r2SCAN+rVV10 gives Au substituting for Ni (6-fold site) in Ni2Mo3O8 (P63mc) (1 in 4) (remark: doubtful: the moment doesn't fit the electron count, so bands are partly filled on this k-mesh) a net magnetic moment of the simulation cell (spin only) of 6.36 μ_B and a highest spin moment of any atom of 1.655 μ_B.

HSE06+D3 predicts that Te substituting for Se (site 3 of 3) in In5GaSe3S3 (P3m1) (8.33% Te) has a lattice parameter a of 3.914 Å, a c of 25.26 Å, a mean distance between the dopant and its 3 nearest neighbours of 2.773 Å and a relative variation of the volume per atom of 1.040 %.

DFT (r2SCAN) predicts that the (11-20) surface of KNaCu2Te2 (P-3m1) (8.8 Å film) has an EA of 2.40 eV.

DFT (r2SCAN) predicts that a neutral vacancy on the P sublattice ($\mathrm{V_{P}}$) (site 2 of 2) in Sr$_4$P$_2$ClBr (P2/m, monoclinic) (supercell of 32 atoms) (remark: doubtful) has a net magnetic moment of the simulation cell (spin only) of 0.088 μ_B and a highest spin moment of any atom of 0.002 μ_B.

DFT (r2SCAN) predicts that the (1 0 0) surface of BiAgCsCl$_6$ (C2, monoclinic) (10.7 Å thick film) has an E$_{surf}$ of 0.12 J/m2.

DFT-PBEsol gives CsK3Mg2Pb2 (Pm) a B$_0$ of 12 GPa.

r2SCAN+D3(BJ) gives an ultrathin sheet of Sn$_2$GeS$_2$Se$_4$ (C2/m, monoclinic) (1L nanosheet) an EA of 5.46 eV.

DFT-PBEsol predicts that Zn$_2$SrCs$_2$S$_4$ (C2/m, monoclinic) has a minimum optical phonon frequency ω$_{min}$ at the Γ point (imaginary modes negative) of 45.43 1/cm.

DFT-PBEsol predicts that the (11-20) surface of SrGaSi (P-6m2) (10.4 Å film) has an E$_{surf}$ of 0.93 J/m2.

PET-MAD-S 1.6 (machine-learned potential) predicts that RhTi$_2$S$_4$ (C2/m, monoclinic) (remark: without LO-TO splitting) has a highest phonon wavenumber at q = 0 (without LO–TO splitting) of 357 1/cm.

SevenNet-l3i5 (machine-learned potential) gives ZnCu$_2$PdY$_4$ (R$\bar{3}$m, rhombohedral) an enthalpy of formation of -0.44 eV/atom.

HISS gives the (0 0 1) surface of HgP$_2$ (P4$_3$2$_1$2, tetragonal) (14.7 Å thick film) an ionization potential (IP) of 5.34 eV.